Computed values

compound; system; method; remark; result
amorphous Si₂N₂O terminated with 1.7 NH₂, 3.4 OH and 3.4 NH per nm²; I atom (bonded to Hf) of intact adsorbed HfI4, coverage 0.85 × 10¹⁴ cm⁻²; r2SCAN ΔSCF on r2SCAN+rVV10 geometries; "its lab check passed, but had no case like this; one small patch, and a learned potential made the glass; the surface is metastable, as it has a lower form; a bond of the surface opens"; core-level I 3d5/2 binding energy (from the vacuum level of the adsorbate-free surface, calibrated to one measured line) 623.07 eV
amorphous In-Ga-Zn-O (In:Ga:Zn = 3:1:1); "O atom (bonded to 1 In, 1 Ga and 1 Zn; 2.81 Å from the defect) at an O vacancy holding one H (charge -1; as H on metal; the missing O was bonded to 2 In and 2 Zn; nearest metals Zn at 1.7 Å, In at 1.9 Å, Zn at 2.2 Å, In at 2.4 Å and Zn at 3.3 Å)"; LAK on r2SCAN geometries; "such values missed their lab check; a learned potential made the glass; it may ionize in a larger cell; metals trap two of the electrons, and in HSE06 such forms are almost never as stable as charge +1; the sign means little, as η is near 1"; quadrupole coupling C_Q of ¹⁷O 2.80 MHz
reaction Ru(hfac)2(CO)2(g) + CH3CH2OH(g) → Ru(s) + 2 Hhfac(g) + CH3CHO(g) + 2 CO(g); Hhfac: hexafluoroacetylacetone (enol), hfac: hexafluoroacetylacetonate; rev-vdW-DF2; this method missed its lab check, putting depositions too far uphill; "electronic reaction energy 2.79 eV; reaction free energy with each gas at 1 bar (200 °C) 0.02 eV; reaction free energy with each gas at 1 bar (300 °C) -0.50 eV; reaction free energy with each gas at 1 bar (400 °C) -1.01 eV"
pristine platinum (111) substrate; "O atom (in C12H9Co2O6; bonded to C; O-C 1.14 Å; one of 2 alike) of reacted dicobalt hexacarbonyl tert-butylacetylene (split into C12H9Co2O6 (on Pt) and H (on Pt)), coverage 0.94 × 10¹⁴ cm⁻²"; r2SCAN on r2SCAN+rVV10 geometries; "other products may be lower; a charge-transfer final state, so the main line may lie higher"; "Bader charge of O (with the core hole, counting its charge) -0.69 e; adsorbate's gain of Bader electrons with the core hole (which overstates the charge transfer) 0.94"
gaseous nPrCOOH; name: butyric acid; G0W0@ωB97X-D3(BJ)//ωB97X-D3(BJ); -; "binding energy of occupied level 1 (counted from the highest, with levels of like energy grouped) 10.9 eV; binding energy of occupied level 2 (counted from the highest, with levels of like energy grouped) 12.1 eV; binding energy of occupied level 3 (counted from the highest, with levels of like energy grouped) 12.5 eV; binding energy of occupied level 4 (counted from the highest, with levels of like energy grouped) 12.6 eV; binding energy of occupied level 5 (counted from the highest, with levels of like energy grouped) 14.1 eV; binding energy of occupied level 6 (counted from the highest, with levels of like energy grouped) 14.3 eV"
HfF₄(100) surface; "ligand transfer F* + TiCl4 → Cl* + TiFCl3, which hands Cl to a top Hf atom (originally bonded to 6 F; already with 1 Cl in place of as many F), 1.52 nm² supercell"; transition-state theory on HSE06-D3(BJ)//r2SCAN+rVV10; "r2SCAN+rVV10 missed its lab check on barriers; a lower path may exist; the barrier may be largely the molecule's release from another site; the products lie above the transition state"; "log10 of the rate of crossing the barrier in s⁻¹ (from the gas at 1 Torr, per free site, 150 °C) -3.1; log10 of the rate of crossing the barrier in s⁻¹ (from the gas at 1 Torr, per free site, 250 °C) -2.4; log10 of the rate of crossing the barrier in s⁻¹ (from the gas at 1 Torr, per free site, 350 °C) -1.9; log10 of the rate constant of crossing the barrier in s⁻¹ (from the adsorbed state, 150 °C) 0.7; log10 of the rate constant of crossing the barrier in s⁻¹ (from the adsorbed state, 250 °C) 3.1; log10 of the rate constant of crossing the barrier in s⁻¹ (from the adsorbed state, 350 °C) 4.7"
adjacent Co_Mo–O_S complex in free-standing monolayer 2H-MoS₂; -; dielectric-dependent range-separated hybrid r2SCAN; "a charge is only barely stable; such values missed their lab check"; "transition level above valence band (-1/-2) 2.64 eV; transition level below conduction band (-1/-2) 0.11 eV; transition level relative to the vacuum level (-1/-2) -4.02 eV"
supported cluster of 4 manganese atoms on bare β-Si₃N₄(0001); lowest-energy structure found, unreacted with the surface; rev-vdW-DF2; "the same calculation in r2SCAN+rVV10 missed its lab check; an atom lies within the surface; its magnetic state differs between methods; the surface is metastable, as it has a lower form; the flat form isn't level"; energy to detach one atom as an isolated adatom -0.59 eV